First-principles data

## substitutional Cd on the B site (Cd_B) in freestanding monolayer h-BN
HSE results
remark: depends on the cell's size; a lower bound, as the guest's own compounds aren't counted; not checked against measurements
formation energy when neutral (B-rich, with Cd from hcp Cd): 8.72 eV
formation energy when neutral (N-rich, with Cd from hcp Cd): 6.05 eV